Calculated properties

beta-YDS, Re_Si center, 1 in every 6 substituted by PBEsol+SOC -> cell spin magnetic moment 0.907 μB, maximum site-projected spin moment 0.677 μB, maximum absolute m_orb over all atomic sites 0.095 μB
Ba₄O₃ (P4̄3m), P_O center, 1 in every 12 substituted by r²SCAN+D4 -> cell spin magnetic moment 1 μB, maximum site-projected spin moment 0.022 μB